First-principles data

Formula & Space group & Functional & Remark & Energy of mixing from Rb3Li2I5 and Rb3Na2I5 in the Immm structure [meV/atom] \\
\hline
Rb3NaLiI5 & Imm2 & LDA & doubtful: it includes the strain energy of another functional's geometry & 5.949 \\